First-principles data

When HfSnPt2Se8 in P2/m (-1.5% biaxial strain in the (001) plane) is calculated with r²SCAN+rVV10, the atomic volume is 23.5 Å³ per atom.
We ran r²SCAN+rVV10 on monoclinic SnPb3SeSTe2 in Pm, monoclinic (Pm chemical order, 20% hetero-pairs) (remark: doubtful: it includes the strain energy of another functional's geometry) and found that its energy relative to the Pm ordering with 40% unlike pairs is -2.260 meV per atom.
We ran HSE06+D3 on tetragonal AgH4WNTe4 in I-4, tetragonal and found that its unit cell dimension a is 8.833 Å, its c-axis length is 6.119 Å, its crystallographic density Dx is 5.706 g/cm3 and its average nearest-neighbor distance is 1.872 Å.
We ran PBEsol on FeCo2Ge4 in C2/m (+1.6% biaxial strain in the (001) plane) and found that its magnetic moment per atom is 0.11 μB per atom.
When trigonal In3BN2P2 in P3m1, trigonal ((0001)-plane biaxial strain: -3.6%) is calculated with LDA, the calculated E_gap is 0.00 eV.
When tetragonal CdK2GeTe4 in I-42m, tetragonal is calculated with PBEsol, the calculated E_gap is 0.34 eV.
When Ba3Nb2SnO9 in P-3m1 (+1% biaxial strain in the (10-10) plane) is calculated with SevenNet-0 (machine-learned potential), the energy difference ΔE with respect to the unstrained lattice is 1.976 meV per atom and the avg. in-plane stress (+ = tension) is 2.101 GPa.
We ran PBEsol0 on triclinic C8H10N14O4 in P-1, triclinic and found that its calculated E_gap is 3.84 eV.
When Ca2TeF2 in P-3m1 (-1.5% biaxial strain in the (11-20) plane, other dimensions held) is calculated with HSE06, the electron band mass is 0.54 m₀.
When trigonal B3Al3As2Sb4 in P3m1, trigonal is calculated with PET-OMAD-S (machine-learned potential), the elastic stiffness constant C44 is 25.80 GPa, the ν (Hill average) is 0.322, the estimated Vickers hardness (empirical correlation) is 4.057 GPa, the polycrystalline longitudinal elastic wave velocity vl is 4.587 km/s, the shear sound speed (polycrystalline) is 2.350 km/s and the elastic Debye temperature θD is 282.5 K.
When Ti2V4MoWSi4 in Cm is calculated with AM05 (remark: doubtful: it includes the strain energy of another functional's geometry), the E_f is -0.32 eV atom⁻¹.
We ran PBEsol on LaAu2GaO4 in C2/m and found that its electron band mass is 0.30 m₀.